Simulation summary

We ran ωB97X-D3(BJ) on gaseous Ge(O)H⁻ (singlet, anion of: hydridooxogermanium) and found that its Hirshfeld atomic charge of Ge is -0.17 e, its Hirshfeld atomic charge of O is -0.62 e and its Hirshfeld atomic charge of H is -0.21 e.
We ran DD-r2SCAN on a zinc-on-gallium antisite defect adjacent to a hafnium-on-indium substitution (Zn_Ga–Hf_In) in indium gallium zinc oxide (InGaZnO4) in #10 (cation-ordered supercell, global-minimum configuration found per charge state) (remark: not checked against measurements) and found that its (+/0) defect level above the top of the valence band is 1.03 eV, its pressure coefficient of the (+1/0) charge transition level with respect to the valence band edge is -15 meV/GPa and its d[E_C − ε(+1/0)]/dP is 38 meV/GPa.
We ran HSE06-D3(BJ)//r2SCAN+rVV10 on H2 adsorbed on a full inhibitor layer of aniline (bound by aniline + OH* → C6H6N* + H2O; 3.6 per nm²) on OH-terminated wz-CoO(0001), 5.7 bridge-bonded OH per nm², a model for cobalt's native oxide (lateral cell area: 1.40 nm²) (remark: r2SCAN+rVV10 missed its lab check on layers' densities and losses; includes a rearrangement of the surface; the reference surface relaxed to a lower form) and found that its molecular ΔE_ads (negative for binding) is -0.10 eV.
We ran r2SCAN+rVV10 on the reaction Si-CH3 + H2S → Si-SH + CH4 of one molecule with one Si-CH3 bond in hydrogenated amorphous silicon carbonitride (a-SiCN:H, 39 at.% H, Si36N22C28H54 cell) (for one 1.87 Å Si–C bond selected for low product energy, attacked Si coordinated by 2 N and 2 C, leaving C by 3 H and 1 Si, at 109°, 110° and 114° to the breaking bond) (remark: not checked against measurements; the glass is a bond-switching model) and found that its relative energy ΔE of the reactant complex (free gas + empty glass = 0) is -0.24 eV.
We ran scalar-relativistic LDA on a pair of neutral Y and Ag atoms in vacuum (for the lowest-energy unrestricted determinant found) (remark: unlike r2SCAN's) and found that its N↑ − N↓ at 0.5 Å separation is 2 and its N↑ − N↓ at 1.8 Å separation is 0.00.
We ran ωB97X-D3(BJ) on gaseous Si(SiMe3)F3 (name: trifluoro(trimethylsilyl)silane) and found that its ZPVE is 3.312 eV.
When (cyclopentadienyl)tris(dimethylamido)hafnium adsorbed on a full inhibitor layer of hexanethiol (bound by HexSH → C6H13S* + ½ H2; 5.7 per nm²), less one molecule per cell, on bare Ru(0001) (1.57 nm² cell, gas at 10 Pa) is calculated with transition-state theory on r2SCAN+rVV10 (remark: not checked against measurements; with estimated vibrations), the lg θ_eq for molecular adsorption at 250 °C, with no reactions considered is -9.2.
When the oxygen recoil atom in aluminium oxide (Al2O3) (corundum-type, 4-fold Al coordination, 190-atom cell, T = 0 K, single 42.8 eV recoil event, launched ~3° off one of its bond axes toward the bonded atom, 3° from the vector to a bonded neighbor and 120° from [0001], aimed to pass 0.1 Å from the Al atom 1.9 Å ahead) is calculated with r2SCAN molecular dynamics, the time of maximum E_pot is 50.7 fs, the recoil atom displacement at peak potential energy is 0.88 Å, the minimum Al–Al distance reached in the cell is 2.00 Å, the shortest Al-O interatomic distance in the supercell during the trajectory is 1.03 Å and the minimum O–O distance reached in the cell is 1.53 Å.
We ran LC-ωPBE-D3(BJ)/SMD//B3LYP-D4 on Ge–Ge bond scission by aqueous HF2⁻ in GeH(GeH3)(SiH3)-GeH3 (SiGe cluster model) (with 3 extra water molecules treated explicitly, 1 mol L⁻¹ etchant, direct pathway involving no adduct) (remark: this method missed its lab check) and found that its Gibbs free energy of the reactant complex relative to the separated reactants at 25 °C is 30.0 kJ/mol, its Gibbs energy of the transition state relative to the separated reactants (Ge-F forms, Ge-Ge breaks and H transfer, 25 °C) is 166.7 kJ/mol and its ΔG_PC relative to isolated reactants (T = 25 °C) is 51.8 kJ/mol.
When the reaction O-Hf(NEtMe)3* + H2O → O-Hf(NEtMe)2(OH)* + HNEtMe (co-reactant's ligand exchange; following O-H* + Hf(NEtMe)4 → O-Hf(NEtMe)3* + HNEtMe; the grafted Hf is bonded to two O of the surface) on hydroxylated HfO2 (monoclinic) (-111), 2.3 terminal + 2.3 bridging OH/nm^2 (1.31 nm² slab cell) is calculated with RPBE//r2SCAN+rVV10 (remark: r2SCAN+rVV10 missed its lab check on barriers; a higher saddle may lie on the way; the barrier may be largely the molecule's release from another site), the E_a (relative to the adsorbed state) is 1.12 eV, the transition-state energy relative to the separated reactants is 0.61 eV and the E_a,rev (from adsorbed products) is 0.76 eV.
When a Zn atom (bonded to 4 O; to 5 O without the defect; 3.16 Å from the defect) at interstitial H (charge +1; as a hydroxyl; nearest metals Ga at 2.4 Å, Zn at 2.4 Å, Ga at 2.6 Å, In at 2.9 Å and Ga at 3.1 Å) in a-InGaZnO (In:Ga:Zn = 1:3:6) is calculated with LAK on r2SCAN geometries (remark: such values missed their lab check; a learned potential made the glass), the ⁶⁷Zn NQCC (C_Q) is 31.8 MHz.
When the reaction CH3* + H* → CH2* + H2(g) (elimination from an adsorbed fragment; the group's H leaves with the other site's H, and its C atom bonds to that site) at two neighbouring atoms of a step's edge (Si-CH3 and Si-H) on otherwise hydrogen-covered (000-1) face of 4H-SiC with bilayer steps (2.62 nm² slab cell) is calculated with transition-state theory on ωB97M-V//r2SCAN+rVV10 with a CCSD(T) cluster correction (remark: not checked against measurements), the lg(k/s⁻¹) at 1100 °C is -1.1, the lg(k/s⁻¹) at 1350 °C is 1.2 and the lg(k/s⁻¹) at 1600 °C is 2.9.
When tricarbonyl(1,3-cyclohexadiene)ruthenium adsorbed on Si(100)-(2×1), with one H on each dimer atom (undissociated, 0.85 molecules/nm²) is calculated with r2SCAN+rVV10, the q_ads (Bader, net) is -0.03 e and the vacuum level shift ΔE_vac due to adsorption is -0.27 eV.
When the reaction O(surface) + 2 HF(g) → 2 F(surface) + H2O(g) on initially bare bixbyite In2O3(111), after replacing 1.7 O per nm² by 2 F each (1.78 nm² cell) is calculated with RPBE//r2SCAN+rVV10 (remark: not checked against measurements), the integral reaction energy at this coverage, averaged from zero coverage is -1.70 eV and the ΔE_r averaged over the coverage interval starting at 0.6 nm⁻² and ending at this coverage is -1.67 eV.
When gaseous Se(SH)2 (name: bis(sulfanyl)selenium) is calculated with binary-encounter-Bethe (BEB) theory on Hartree-Fock orbitals with an ωB97M-V threshold (remark: not checked against measurements), the total electron ionization cross section at 10 eV is 0.133 Å², the total electron ionization cross section at 12 eV is 1.11 Å², the total electron ionization cross section at 15 eV is 2.88 Å², the total electron ionization cross section at 20 eV is 5.92 Å², the total electron ionization cross section at 30 eV is 9.50 Å² and the total electron ionization cross section at 50 eV is 11.9 Å².
When an F atom (bonded to 3 Rh of the surface) of the adsorbed product of the step MoF6 → MoF5* + F* on pristine Rh(111) (surface coverage 1.01 nm⁻²) is calculated with r2SCAN+rVV10 (remark: the product may have lower forms), the shortest F–Rh_surf bond distance is 2.20 Å, the max. F-Rh bond length (adsorbate-substrate) is 2.25 Å and the height relative to the topmost heavy atom of the surface before adsorption is 1.6 Å.